gaseous GaMe2(NHMe), name: dimethyl(methylamido)gallium
functional: binary-encounter-Bethe (BEB) theory on G0W0 levels//ωB97X-D3(BJ)
remark: not checked against measurements
total EI cross section (10 eV): 0.208 Å²
total EI cross section (12 eV): 0.860 Å²
total EI cross section (15 eV): 2.35 Å²
total EI cross section (20 eV): 5.89 Å²
total EI cross section (30 eV): 10.8 Å²
total EI cross section (50 eV): 14.7 Å²

OH-terminated α-cristobalite SiO<sub>2</sub>(101) bearing 4.9 single Si–OH groups per square nanometer, In atom (in CH5InN; bonded to N and C, and to 2 O of the surface) of the adsorbed product of the step O-InMe2* + NH3 → O-InMe(NH2)* + CH4 (earlier: InMe3 binds at O-H and loses Me as CH4), coverage 0.61 per nm²
functional: PBEsol ΔSCF on r2SCAN+rVV10 geometries
remark: its lab check passed, but had no case like this; its calibration, in a metal, may not carry over; the product may have lower forms
BE(In 3d5/2) relative to E<sub>vac</sub> of the surface prior to adsorption (single-line experimental calibration): 451.09 eV

the reaction SiH2I2* → SiHI2* + H* on Si/Ti-terminated C54-TiSi2(131) (axes a < b < c)
functional: rev-vdW-DF2
remark: it probably has a faster way to split
stretched Si-H bond length in the TS geometry (bond breaking): 2.12 Å
modulus of the imaginary harmonic frequency of the transition structure on a rigid slab: 692 1/cm
Q<sub>ads</sub>^TS (Bader, net): -1.02 e
ZPE difference between transition state and initial state: -0.09 eV

the gas-phase protolysis W(CH3O)Br4 + CH3OH → W(CH3O)2Br3 + HBr
functional: transition-state theory with Eckart tunneling on r2SCAN-D4//ωB97X-D3(BJ)
remark: the same calculation in ωB97M-V missed its lab check on rates; overstated, as the saddle lies below the reactants; strong spin-orbit coupling is left out
log₁₀[k<sub>∞</sub>(100 °C)/(cm³ molec⁻¹ s⁻¹)]: -11.5
log₁₀[k<sub>∞</sub>(200 °C)/(cm³ molec⁻¹ s⁻¹)]: -12.3
log₁₀[k<sub>∞</sub>(300 °C)/(cm³ molec⁻¹ s⁻¹)]: -12.7
log₁₀[k<sub>∞</sub>(400 °C)/(cm³ molec⁻¹ s⁻¹)]: -13.0